compound, space group, case, functional, remark, valence band maximum below the vacuum level [eV]
CaFCl(11-20) surface, P63/mmc, 3.9 Å thin film, PBE+D3(BJ), -, 8.08
Cd3ZnSe4, I-42m, "2D sheet, layer count 3", DFT (LDA), -, 5.89
CuPN2, I-42d, "(110) surface, 9.3 Å film", DFT-HSE06, -, 6.58
InGa2N3, Imm2, "(010) surface, 10.0 Å film", rev-vdW-DF2, -, 6.08
WSSe, Cm, "2D sheet, layer count 2", HSE06@PBE, doubtful, 5.28
GaInSeTe, Cm, "2D sheet, layer count 3", optB86b-vdW, doubtful, 5.14
SnSiGe2(11-20) surface, R3m, "slab thickness 6.2 Å, H-passivated", DFT-PBEsol, -, 4.68
1T-HfSe2, P-3m1, "sheet, 3 layers", PBE0@PBE, -, 6.23
Ga2AlIn3S3Se3, -, "substitutional tellurium on the selenium site (Te_Se) in a sheet, sublattice concentration 1/9", vdW-DF, doubtful, 5.34
Sb2Se2Te, -, 2D sheet, optB86b-vdW, -, 5.68
MgSn2O3, P21/m, "(010) surface, 4.0 Å film", DFT-PBEsol, -, 4.80
InTe, -, "neutral tellurium vacancy (V_Te) in a sheet, 36-atom simulation cell", PBE0@PBE, doubtful, 5.85